Computed values

* hexagonal Al1 N2 Ta1(10-11) [#186]: r2SCAN (remark: may be polar) γ_surf 2.0 J m-2
* cubic N1 Pt1 Ti3(110) [#221]: r2SCAN γ_surf 2.4 J m-2
* orthorhombic Mn1 Mo1 O6 Te1(001) [#18]: r2SCAN+U+rVV10 γ_surf 0.3 J m-2
* cubic Ga1 Pt1 Si1(111) [#216]: r2SCAN γ_surf 1.0 J m-2
* rhombohedral Pd1 Sn1 Te1(11-23) [#146]: r2SCAN γ_surf 0.8 J m-2
* monoclinic Cs1 F8 Tl1 Zr1(130) [#15]: r2SCAN γ_surf 0.2 J m-2
* trigonal As1 B4 P3(11-21) [#156]: r2SCAN+rVV10 (remark: may be polar) γ_surf 2.0 J m-2
* orthorhombic B4 Fe3(112) [#71]: r2SCAN γ_surf 1.9 J m-2
* hexagonal B2 Ni7 Sc3(10-13) [#194], NSP calculation: PBEsol γ_surf 2.4 J m-2
* monoclinic C1 F6 O2 Te1(12-1) [#10]: r2SCAN+rVV10 γ_surf 0.1 J m-2
* tetragonal Ag1 Ga1 Te4 Zn2(101) [#121]: r2SCAN γ_surf 0.4 J m-2
* trigonal Al2 Li1 Te4(0001) [#164]: r2SCAN+rVV10 γ_surf 0.1 J m-2
* tetragonal As1 B2 P1(100) [#122]: r2SCAN γ_surf 1.8 J m-2
* cubic Hf3 Ni3 Sb4(110) [#220], NSP calculation: r2SCAN γ_surf 1.3 J m-2
* tetragonal Ga2 Li5 Sb1 Se8(101) [#111]: r2SCAN+rVV10 (remark: perhaps lowered by a distortion) γ_surf 0.5 J m-2
* orthorhombic Al1 Co1 Ga2(131) [#63]: r2SCAN γ_surf 1.3 J m-2
* orthorhombic Ge1 O5 Rh1 Y1(120) [#55]: r2SCAN γ_surf 1.6 J m-2
* rhombohedral B4 C2 La1 Th1(10-14) [#166]: r2SCAN γ_surf 1.4 J m-2
* trigonal Na1 Rh1 S2(0001) [#164]: r2SCAN (remark: may be polar) γ_surf 1.3 J m-2
* rhombohedral Nb2 S4 Sn1(0001) [#166]: r2SCAN+rVV10 γ_surf 0.2 J m-2
* CuAl2-type Cr2B(111), NSP calculation: r2SCAN γ_surf 3.9 J m-2
* cubic Li3 N2 Y1(111) [#206]: r2SCAN γ_surf 1.0 J m-2
* cubic F24 P8 Pt1 Tc1(100) [#215]: r2SCAN+rVV10 γ_surf 0.1 J m-2
* triclinic H3 Mg46 N31(1-11) [#1]: r2SCAN (remark: may be polar) γ_surf 1.2 J m-2
* monoclinic Ge1 O4 Ti1(021) [#13]: r2SCAN γ_surf 1.2 J m-2
* monoclinic Ca5 O10 V2(100) [#14]: r2SCAN+U γ_surf 0.7 J m-2
* NbSiSb [P4/nmm], (001) surface: r2SCAN γ_surf 0.9 J m-2
* monoclinic Br4 Cd1 In2 O2(201) [#14]: r2SCAN+rVV10 γ_surf 0.4 J m-2
* tetragonal Ge1 N2 Sr1(101) [#122]: r2SCAN γ_surf 1.4 J m-2
* cubic Cu3 O6 W1(100) [#205]: r2SCAN γ_surf 0.6 J m-2
* tetragonal ordered Mg0.5Zn0.5SnAs2(110) [#82]: r2SCAN+rVV10 γ_surf 0.8 J m-2
* Na [Im-3m], (110) surface: r2SCAN γ_surf 0.2 J m-2 [experiment: Na (bcc, Im-3m): mean surface energy 0.273 J/m² (polycrystal, ultrasonic measurement)]